r²SCAN predicts that a neutral Pt vacancy (site 1 of 6) in Pt8Ge3Si5 (Pm) (32-atom cell) has an average outward relaxation of the first-neighbor shell around the defect of -0.092 Å and a maximum host-atom displacement Δr_max of 0.283 Å.

GGA-PBEsol predicts that V_S^{0} in orthorhombic zinc sulfide (No. 44) (under +0.75% of biaxial strain in the (110) plane, 32-atom cell) has an average outward relaxation of the first-neighbor shell around the defect of -0.221 Å and a maximum host-atom displacement Δr_max of 0.569 Å.

GGA-PBE gives V_Cd^{0} in monoclinic cadmium metastannate (No. 12) (30-atom cell) an average outward relaxation of the first-neighbor shell around the defect of 0.116 Å and a maximum host-atom displacement Δr_max of 0.576 Å.

GGA-PBE predicts that V_Zn^{0} in orthorhombic Cd2Zn2SeTe3 (No. 25) (32-atom cell) has an average outward relaxation of the first-neighbor shell around the defect of -0.126 Å and a maximum host-atom displacement Δr_max of 0.194 Å.

GGA-PBEsol predicts that In_Ga^{0} (site 1 of 4) in trigonal indium gallium nitride InGaN2 (No. 156) (48-atom cell) has an average outward relaxation of the first-neighbor shell around the defect of 0.161 Å and a maximum host-atom displacement Δr_max of 0.165 Å.

r2SCAN+D3(BJ) predicts that V_Ga^{0} (site 1 of 8) in trigonal Ga8Se5S3 (No. 156) (48-atom cell) has an average outward relaxation of the first-neighbor shell around the defect of 0.015 Å and a maximum host-atom displacement Δr_max of 0.555 Å.

PBE+D3(BJ) predicts that Te_W^{0} in orthorhombic WMoS2Te2 (No. 31) (24-atom cell) has an average outward relaxation of the first-neighbor shell around the defect of 0.189 Å and a maximum host-atom displacement Δr_max of 0.594 Å.

GGA-PBE predicts that V_Al^{0} (next to 10 Al and 2 Cu) in monoclinic intermetallic CuAl6 (No. 12) (28-atom cell) has an average outward relaxation of the first-neighbor shell around the defect of -0.055 Å and a maximum host-atom displacement Δr_max of 0.160 Å.